Q: What does r2SCAN meta-GGA give for CoTi₃S₆ (R-3, #148)?
A: The lattice constant a is 5.851 Å and the lattice constant c is 16.70 Å.

Q: What does r2SCAN meta-GGA give for Al₂Ga₄P₅As (P3m1, #156)?
A: The lattice constant a is 3.872 Å and the lattice constant c is 19.15 Å.

Task: estimate the DFT (PBEsol) result for OsCrTlO₆ (P312, #149).
Answer: lattice constant a 5.085 Å and lattice constant c 5.622 Å

Task: estimate the r2SCAN meta-GGA result for SnRhIrHf (I-4m2, #119).
Answer: lattice constant a 4.227 Å and lattice constant c 7.515 Å

Q: What does r2SCAN meta-GGA give for Ru substituting for Hf in rock-salt HfC (Fm-3m) (1 in 16)?
A: The lattice constant a is 4.620 Å, the mean distance from the doped site to its 6 nearest neighbours is 2.312 Å and the change in volume per atom is -1.336 %.

Q: What does HSE06 hybrid DFT give for Sb substituting for Bi in Bi2O2Te (I4/mmm) (10% Sb)?
A: The lattice constant a is 3.957 Å, the lattice constant c is 12.82 Å, the mean distance from the doped site to its 4 nearest neighbours is 2.128 Å and the change in volume per atom is -0.067 %.

Q: What does DFT (PBEsol) give for Sr3V2O8 (C2)?
A: The lattice constant a is 9.665 Å, the lattice constant b is 5.570 Å, the lattice constant c is 7.399 Å, the density is 4.562 g/cm³, the mean distance to the nearest neighbour is 1.878 Å and the β of the conventional cell is 115.8 °.

Q: What does r2SCAN meta-GGA give for Ti substituting for Sc (next to 4 Ag and 6 Ga) in Sc2AgGa2 (C2/m) (1 in 12)?
A: The lattice constant a is 10.36 Å, the lattice constant b is 4.220 Å, the lattice constant c is 9.686 Å, the mean distance from the doped site to its 10 nearest neighbours is 2.938 Å and the change in volume per atom is -1.180 %.

Task: estimate the HSE06 hybrid DFT result for ordered CaS₀.₈Se₀.₂ (C2/m, #12).
Answer: lattice constant a 13.49 Å, lattice constant b 4.065 Å, lattice constant c 9.963 Å, density 2.848 g/cm³, mean distance to the nearest neighbour 2.848 Å and β of the conventional cell 119.5 °

Task: estimate the r2SCAN meta-GGA result for W incorporated on the Nb sublattice in Nb₂TaV₃C₆ (P-1, #2) (1 in 4).
Answer: lattice constant a 3.063 Å, lattice constant b 5.250 Å, lattice constant c 8.074 Å, mean distance from the doped site to its 6 nearest neighbours 2.175 Å and change in volume per atom -0.633 %

Q: What does HSE06 hybrid DFT give for Cl incorporated on the F sublattice in RhBaRbF₆ (F-43m, #216) (4.17% Cl)?
A: The lattice constant a is 8.455 Å, the mean distance from the doped site to its nearest neighbour is 2.276 Å and the change in volume per atom is 4.004 %.

Q: What does r2SCAN meta-GGA give for AlGaZnSe₃Te (P1, #1)?
A: The lattice constant a is 5.685 Å, the lattice constant b is 5.714 Å and the lattice constant c is 6.799 Å.